When Cu2ZnSiSe4 (I-4) (at 300 K) is calculated with r2SCAN meta-GGA, the median free path (heat carriers) is 140 nm, the median speed (heat carriers) is 2.4 km/s and the median lifetime (heat carriers) is 45 ps.
We ran r2SCAN + spin-orbit coupling on free carriers (electrons) in strontium metagermanate (SrGeO3) (P-1) and found that its highest power factor over relaxation time (300 K) is 2.7 ×10¹⁰ W/(m K² s), its highest power factor over relaxation time (600 K) is 7.5 ×10¹⁰ W/(m K² s) and its highest power factor over relaxation time (900 K) is 14 ×10¹⁰ W/(m K² s).
When cubic perovskite RbMgF3 (Pm-3m) is calculated with r2SCAN meta-GGA, the band edge's slope at 300 K (valence edge at a fixed lattice) is 0.85 meV/K, the band edge's zero point shift (valence edge at a fixed lattice) is 493 meV and the band edge's shift at 300 K (valence edge at a fixed lattice) is 628 meV.
When hole carriers in tetragonal CsAuBr3 perovskite is calculated with r2SCAN + spin-orbit coupling (remark: The undoped crystal's own electrons and holes change the coefficient by 10 μV/K or more up to 10¹⁹ per cm³ at 600 K and up to 10¹⁹ at 900 K, and the second set's often at heavier doping and lower temperature too. Those values hang on the gap, and on giving electrons and holes the same relaxation time. r2SCAN usually makes a gap too narrow. HSE06 gives these bands a gap of 0.72 eV), the highest power factor over relaxation time (300 K) is 14 ×10¹⁰ W/(m K² s), the highest power factor over relaxation time (600 K) is 36 ×10¹⁰ W/(m K² s) and the highest power factor over relaxation time (900 K) is 55 ×10¹⁰ W/(m K² s).
When hole carriers in magnesium ditantalate (MgTa2O6) (P321) is calculated with HSE06 + spin-orbit coupling, the Seebeck coefficient at 300 K (doping 1e+18 per cm³) is 770 μV/K, the Seebeck coefficient at 300 K (doping 1e+19 per cm³) is 572 μV/K, the Seebeck coefficient at 300 K (doping 1e+20 per cm³) is 377 μV/K and the Seebeck coefficient at 300 K (doping 1e+21 per cm³) is 192 μV/K.
We ran r2SCAN+rVV10 on CuIn5Se4S4 (P-42m) (at T = 600 K) and found that its lattice thermal conductivity within one 100 nm grain (a) is 1.3 W/(m K), its lattice thermal conductivity within one 100 nm grain (b) is 1.3 W/(m K) and its lattice thermal conductivity within one 100 nm grain (c) is 0.90 W/(m K).
We ran r2SCAN + spin-orbit coupling on free carriers (electrons) in ordered Mg0.25Cd0.5Zn0.25O (Imma) (remark: The undoped crystal's own electrons and holes change the coefficient by 10 μV/K or more up to 10¹⁸ per cm³ at 900 K, and the second set's often at heavier doping and lower temperature too. Those values hang on the gap, and on giving electrons and holes the same relaxation time. r2SCAN usually makes a gap too narrow. HSE06 gives these bands a gap of 1.92 eV) and found that its Seebeck coefficient at 600 K (doping 1e+18 per cm³) is -382 μV/K, its Seebeck coefficient at 600 K (doping 1e+19 per cm³) is -194 μV/K and its Seebeck coefficient at 600 K (doping 1e+20 per cm³) is -62 μV/K.
When MgMoO4·H2O (P-1) is calculated with r2SCAN meta-GGA, the nearest neighbours (O–H) is 0.97 Å, the nearest neighbours (Mo–O) is 1.73 Å and the nearest neighbours (Mg–O) is 2.03 Å.